Calculated properties

CoRh3P4S4 [R3] was studied in PET-OMat-S (machine-learned potential), where its E_form equals -0.69 eV per atom.
Within DFT-HSE06, Ni₄Ir₂MoW [Amm2, #38] (remark: doubtful: it includes the strain energy of another functional's geometry) is found to have an E_form of -0.06 eV per atom.
AlPtCoZr [F4̄3m, #216] was studied in DFT-PBEsol, where its E_form equals -0.72 eV per atom.
Within DFT-r2SCAN, InPd₂Sr [Pmmn, #59] is found to have an E_form of -0.70 eV per atom.